Calculated properties

| Compound | Space group | Case | Method | Directionally averaged tensile surface stress [N/m] |
|---|---|---|---|---|
| LiCu₂Si | Fm-3m, No. 225 | (110) slab, outermost layer LiCu₂Si, subsurface LiCu₂Si | r2SCAN meta-GGA | 0.7 |
| CaAg₄ | I4/m, No. 87 | (101) slab, outermost layer half a plane of Ca, subsurface Ag | r2SCAN meta-GGA | 1.2 |